Simulation summary

KEuSiS4 (space group P21/m), neutral S vacancy (site 1 of 3), 28-atom cell by HSE12 -> total spin moment ms of the cell 26 μB, maximum local spin moment 6.816 μB
Bi₂SrO₆ (space group P6₃/mcm), neutral V_{Bi}, 36-atom simulation cell by PBEsol+SOC -> total spin moment ms of the cell 5.006 μB, maximum local spin moment 0.685 μB, largest orbital moment magnitude on any atom 0.003 μB
rock-salt SnTe (space group Fm-3m), Mo substituting for Sn, 1 in 16 by LC-ωPBE -> total spin moment ms of the cell 4 μB, maximum local spin moment 2.697 μB
SrBi2O4 (space group R-3m), Ge substituting for Bi, 1 in 8 by r2SCAN+rVV10 (remark: doubtful: the moment doesn't fit the electron count, so bands are partly filled on this k-mesh) -> total spin moment ms of the cell 0.556 μB, maximum local spin moment 0.061 μB